DFT results

silicon (100) (clean p(2×2) asymmetric-dimer starting surface, HBr uptake 0.8 nm⁻²), recoil ejection of SiBr from the surface, single trajectory, recoil energy 17.86 eV, whole SiBr group kicked along the outward surface normal, 3 Si–Si bonds to the surface, group's Si atom 2.09 Å below the topmost atom, 1.18 nm² cell, 0 K
functional: r2SCAN molecular dynamics
net potential-energy increase ΔEp after 9.28 fs: 0.90 eV
net potential-energy increase ΔEp after 18.97 fs: 2.60 eV
net potential-energy increase ΔEp after 28.92 fs: 4.15 eV
net potential-energy increase ΔEp after 39.22 fs: 5.31 eV
net potential-energy increase ΔEp after 51.72 fs: 6.31 eV
net potential-energy increase ΔEp after 62.96 fs: 7.19 eV

Mo(110)(2×1)-O at half-monolayer coverage, threefold-hollow sites, one impact of a neutral 15 eV Ar atom, incident along the normal, on a line that passes 0.97 Å from Mo 0.1 Å below the top and 1.70 Å from Mo at the top, slab at 0 K, depths below the host's highest atom, negative above it
functional: r2SCAN molecular dynamics
remark: one trajectory, not a mean
net potential-energy increase ΔEp after 162.9 fs: 5.08 eV
net potential-energy increase ΔEp after 288.9 fs: 4.62 eV

free sheet of graphene, one impact of a neutral 15 eV Ar atom, incident along the normal, on a line that passes 1.10 Å from C at the top and 1.11 Å from C at the top, slab at 0 K, depths below the host's highest atom, negative above it
functional: r2SCAN molecular dynamics
remark: one trajectory, not a mean
net potential-energy increase ΔEp after 86.9 fs: 6.56 eV
net potential-energy increase ΔEp after 128.4 fs: 6.69 eV

TiN(100) in which 2.8 N per nm² have been replaced by O, from an initially bare slab, recoil ejection of Ti from the surface, Ti launched straight out along the surface normal, E_recoil = 8.224 eV, 3×Ti-N + 2×Ti-O bonds, 0.22 Å under the highest atom, A = 0.71 nm², T = 0 K, one run
functional: r2SCAN molecular dynamics
net potential-energy increase ΔEp after 9.3 fs: 0.90 eV
net potential-energy increase ΔEp after 19.67 fs: 2.29 eV
net potential-energy increase ΔEp after 29.48 fs: 3.67 eV
net potential-energy increase ΔEp after 43.69 fs: 5.06 eV
net potential-energy increase ΔEp after 60.44 fs: 5.99 eV
net potential-energy increase ΔEp after 82.9 fs: 6.58 eV

fluorinated monoclinic HfO2(001), with 7.6 bridging F per nm², recoil ejection of Hf from the surface, kick 50° from the outward normal at a random open azimuth to the Hf atom, which has 4 Hf-O and 2 Hf-F bonds to the surface and lies 1.13 Å below the highest atom, 1.06 nm² cell at 0 K, one trajectory after a recoil of 36.23 eV
functional: r2SCAN molecular dynamics
remark: may be off, as the trajectory didn't conserve energy well
net potential-energy increase ΔEp after 13.06 fs: 3.54 eV
net potential-energy increase ΔEp after 25.58 fs: 6.29 eV
net potential-energy increase ΔEp after 39.04 fs: 7.27 eV
net potential-energy increase ΔEp after 53.55 fs: 12.50 eV
net potential-energy increase ΔEp after 71.32 fs: 14.80 eV
net potential-energy increase ΔEp after 92.56 fs: 16.89 eV

rearranged form of amorphous Al2O3 with F, one impact of a neutral 25 eV Ar atom, incident along the normal, aimed at a point 0.1 Å from the middle of the widest gap between the top atoms, on a line that passes 0.39 Å from Al 1.4 Å below the top and 1.55 Å from O 0.9 Å below the top, slab at 0 K, depths below the host's highest atom, negative above it
functional: r2SCAN molecular dynamics
remark: one trajectory, not a mean; a learned potential made the glass
net potential-energy increase ΔEp after 55.5 fs: 14.19 eV
net potential-energy increase ΔEp after 76.1 fs: 14.89 eV
net potential-energy increase ΔEp after 118.1 fs: 12.62 eV
net potential-energy increase ΔEp after 138.3 fs: 10.20 eV
net potential-energy increase ΔEp after 158 fs: 9.63 eV
net potential-energy increase ΔEp after 199.7 fs: 9.54 eV

bare amorphous InGaZnO4, recoil ejection of Ga from the surface, kick along the outward normal to the Ga atom, which has 4 Ga-O bonds to the surface and lies 1.28 Å below the highest atom, 1.16 nm² cell at 0 K, one trajectory after a recoil of 14.85 eV
functional: r2SCAN molecular dynamics
remark: a learned potential made the glass
net potential-energy increase ΔEp after 77.22 fs: 9.21 eV
net potential-energy increase ΔEp after 94.13 fs: 10.44 eV
net potential-energy increase ΔEp after 109.13 fs: 11.30 eV
net potential-energy increase ΔEp after 130.13 fs: 11.31 eV

β-phase Si3N4(0001), clean and reconstructed, one impact of a neutral 15 eV Ar atom, normal impact, in-plane distance from the aim point 1.78 Å for N (depth 0.8 Å) and 0.46 Å for Si (depth 1.9 Å), sample at 0 K, depths referenced to the topmost host atom, negative outward
functional: r2SCAN molecular dynamics
remark: one trajectory, not a mean
net potential-energy increase ΔEp after 177.8 fs: 2.79 eV

rearranged form of amorphous SiO2 with free OH, then modified (added HCl: 2.8 per nm²), recoil ejection of H2O from the surface, kick along the outward normal to the group H2O as a whole, which has no covalent bonds to the surface and whose O lies 0.83 Å below the highest atom, 1.45 nm² cell at 0 K, one trajectory after a recoil of 1.018 eV
functional: r2SCAN molecular dynamics
remark: may be off, as the trajectory didn't conserve energy well; a learned potential made the glass
net potential-energy increase ΔEp after 16.3 fs: 0.11 eV
net potential-energy increase ΔEp after 32.8 fs: 0.18 eV
net potential-energy increase ΔEp after 49.3 fs: 0.28 eV
net potential-energy increase ΔEp after 68.8 fs: 0.41 eV
net potential-energy increase ΔEp after 88.3 fs: 0.51 eV
net potential-energy increase ΔEp after 109.3 fs: 0.59 eV

4H-SiC(0001), with one H on each top Si atom, recoil ejection of C from the surface, kick 50° from the outward normal at a random open azimuth to the C atom, which has 4 C-Si bonds to the surface and lies 2.10 Å below the highest atom, 0.98 nm² cell at 0 K, one trajectory after a recoil of 21.06 eV
functional: r2SCAN molecular dynamics
net potential-energy increase ΔEp after 4.67 fs: 6.61 eV
net potential-energy increase ΔEp after 10.02 fs: 9.43 eV
net potential-energy increase ΔEp after 16.2 fs: 10.61 eV
net potential-energy increase ΔEp after 22.5 fs: 12.53 eV
net potential-energy increase ΔEp after 28.93 fs: 14.23 eV
net potential-energy increase ΔEp after 37.51 fs: 14.66 eV

pristine Cu(110) after an uptake of 16.7 N atoms nm⁻², recoil ejection of N from the surface, N atom 0.05 Å below the topmost atom, with 4 N-Cu bonds to the surface, 6.146 eV recoil along the outward surface normal, 0.72 nm² cell, 0 K, single trajectory
functional: r2SCAN molecular dynamics
net potential-energy increase ΔEp after 102.19 fs: 5.67 eV

pristine Ru(0001), one impact of a neutral 25 eV F atom, perpendicular impact on a slab at 0 K, lateral offsets of 0.77 Å from an uppermost Ru and 1.30 Å from Ru lying 2.0 Å below the top, depth positive below the highest host atom
functional: r2SCAN molecular dynamics
remark: one trajectory, not a mean
net potential-energy increase ΔEp after 0.5 fs: -2.14 eV
net potential-energy increase ΔEp after 4.3 fs: -3.48 eV
net potential-energy increase ΔEp after 8 fs: -3.39 eV
net potential-energy increase ΔEp after 12.9 fs: 13.91 eV
net potential-energy increase ΔEp after 18.4 fs: 0.23 eV
net potential-energy increase ΔEp after 23.4 fs: 2.14 eV